Calculated properties

| crystal | symmetry | system | functional | remark | result |
|---|---|---|---|---|---|
| alpha-Zr5Si4 | - | dilute solid solution of phosphorus | r²SCAN | it replaces Si; with a chemical potential of -1.24 eV for the replaced atom | solution energy relative to the elemental solute -2.35 eV |
| SrBiMnFeO6 | R3 | (11-20) surface, ending in O over O and O and, on the other side, ending in 2 O over O | r2SCAN+U | - | averaged surface energy E_surf 1.28 J m-2; occupied surface-state level above the bulk VBM 0.53 eV; energy of the lowest unoccupied surface state below the CBM 0.14 eV; half the trace of the mean surface stress tensor (tensile positive) 0.9 N/m |
| huntite-type YGa3(BO3)4(01-12) surface | R32 | outermost layer O, subsurface YBO (out of YGaB2O2) and O, from the bulk band edges | HSE | - | electron affinity 1.52 eV |
| ZrSe3(10-1) surface | P21/m | outermost layer a half-occupied layer of Se, subsurface Zr, a half-occupied layer of Se and Se | r2SCAN+rVV10 | - | outward displacement of the outermost Se atoms relative to the slab centre -0.03 Å |
| Ga4NbO8(20-1) surface | C2/m | outermost layer O, subsurface Ga, from the bulk band edges | r²SCAN | - | electron affinity 5.25 eV |
| Sr(NO3)2 | Pa-3 | point defect Cu_i | r2SCAN with HSE06 band edges | further charges may be stable | unpaired electron number in the q = +2 state 1; unpaired electron number in the q = +1 state 0.00; unpaired electron number in the q = 0 state 1 |
| ZrSiO4 | I41/amd | S migration by the interstitial mechanism, zircon-type, charge +2 | r²SCAN | - | migration energy (E_m) parallel to [0 0 1] 1.51 eV; upper-bound migration barrier for 3D percolation 2.01 eV |
| CrVAsO6 | P42nm | (100) surface, ending in 3 O over CrVAs | r2SCAN+U | - | local magnetic moment of the topmost Cr atoms 2.35 μB; local magnetic moment of the topmost V atoms 0.71 μB |
| YbI2 | P-3m1 | - | r2SCAN+rVV10 | - | exfoliation energy (E_exf) 11.5 meV/Å^2; exfoliation energy 64 meV per atom; ionisation energy I of the free-standing layer 3.65 eV |
| CdSnF6 | R-3 | point defect Al_Sn | r2SCAN with HSE06 band edges | further charges may be stable | (0/-1) charge transition level above the VBM 3.07 eV; (0/-1) charge transition level below the CBM 3.18 eV |
| Li3SbO4 | P2/c | Tb on Li's site, site 2e at 0 0.07 0.25 | r2SCAN with HSE06 band edges | - | number of unpaired spins in the +2 charge state (4f electrons not counted) 0.00; number of unpaired spins in the +1 charge state (4f electrons not counted) 1; number of unpaired spins in the 0 charge state (4f electrons not counted) 0.00 |
| Sr2MgN2(010) surface | Ibam | outermost layer Sr, subsurface N | r²SCAN | - | outward displacement of the outermost Sr atoms relative to the slab centre -0.04 Å |
| SrPd2P2(112) surface | I4/mmm | outermost layer P, subsurface SrPd2 | r²SCAN | - | outward displacement of the outermost P atoms relative to the slab centre -0.04 Å |
| Ga2AlN3 | Imm2 | point defect V_Al, under the most favorable growth conditions for the defect | r2SCAN with HSE06 band edges | - | energy of defect formation with the Fermi level at the gap centre 7.02 eV |
| Ba2ReO5 | Pnma | (100) surface, ending in BaO2 (out of BaReO2) over O, Re (out of BaReO2) and BaO, from the bulk band edges | r²SCAN | - | electron affinity 2.26 eV |
| Sr3Al2As4 | C2/c | point defect Si_Al | DD-RSH-CAM | - | (+1/0) charge transition level above the VBM 1.54 eV; (+1/0) charge transition level below the CBM 0.37 eV; (0/-1) charge transition level above the VBM 1.64 eV; (0/-1) charge transition level below the CBM 0.27 eV |
| Ca2MnTa2O8(001) surface | C2/c | outermost layer a half-occupied layer of O, subsurface 2 O, O, Ca2MnTa2, O, 2 O, 2 O and 2 O, from the bulk band edges | HSE | - | ionization potential 6.50 eV |
| C2H5CuINS(11-20) surface | P31c | outermost layer Cu, subsurface Cu and I, from the bulk band edges | r2SCAN+rVV10 | - | ionization potential 5.41 eV |
| CuGa3As2Se2 | P-4m2 | point defect N_Se, under the most favorable growth conditions for the defect | r2SCAN with HSE06 band edges | - | energy of formation for net charge 0 with the electron chemical potential at the VBM 2.65 eV; energy of formation for net charge -1 with the electron chemical potential at the VBM 2.79 eV |
| Ba2BiInSe5 | Cmc21 | point defect Sn_Bi | r2SCAN+rVV10 with HSE06 band edges | - | PL band width W(300 K) for hole capture by the -1 state 0.35 eV |
| LaCrTeO6(10-10) surface | P-31c | outermost layer Cr (out of CrTe), subsurface a half-occupied layer of O, a half-occupied layer of O, Te (out of CrTe) and La2O4, from the bulk band edges | HSE | - | electron affinity 2.20 eV |
| HfNbO4(110) surface | I41md | outermost layer 2 O, subsurface HfNb | r²SCAN | - | outward displacement of the outermost O atoms relative to the slab centre 0.06 Å |
| zinc-blende GaAs | - | (B_Ga–O_As) defect complex | r²SCAN | - | (+1/-1) charge transition level above the VBM 0.46 eV |
| LiB13C2 | Imma | point defect P_C | r2SCAN with HSE06 band edges | - | luminescence band width at 300 K for capture of an electron by the defect with charge 0 0.49 eV |
| ordered Mg0.75Cd0.25O(110) surface | Pmn21 | outermost layer CdO, subsurface MgO | r²SCAN | - | surface energy σ 1.35 J m-2 |
| Ba3Mo2O9 | R-3c | neutral point defect V_O, 18e (0.85, 0, 0.25), O-rich environment | r²SCAN | - | ΔE_f without atomic relaxation 4.84 eV; total moment difference (final − initial) 0.0 μB |
| greenockite (CdS) | - | point defect Dy_Cd | HSE | further charges may be stable; 4f levels left out | (+1/0) charge transition level above the VBM 2.20 eV; (+1/0) charge transition level below the CBM 0.03 eV |
| La2MnRh3Ge4 | P-4m2 | neutral point defect V_Rh, 1c site (0.5, 0.5, 0.5), under Rh-rich conditions | r²SCAN | - | ΔE_f without atomic relaxation 2.20 eV; total moment difference (final − initial) 0.0 μB |
| ordered Ga0.5Al1.5O3 | P-1 | point defect V_O, Wyck. 2i, x/a = 0.12, y/b = 0.83, z/c = 0.67 | DD-RSH-CAM | further charges may be stable | (+2/0) charge transition level above the VBM 4.39 eV; (+2/0) charge transition level below the CBM 3.41 eV |
| SrPdIn2 | Cmcm | dilute solid solution of aluminum | r²SCAN | it replaces In; with a chemical potential of -0.63 eV for the replaced atom | solution energy relative to the elemental solute -0.43 eV |
| Bi3In3S8(0001) surface | R-3m | outermost layer a half-occupied layer of In, subsurface In and 4 S | r2SCAN+rVV10 | - | outward displacement of the outermost In atoms relative to the slab centre 0.23 Å |
| rock-salt RbF(110) surface | Fm-3m | outermost layer a half-occupied layer of RbF, subsurface RbF, from the bulk band edges | HSE | - | ionization potential 7.27 eV |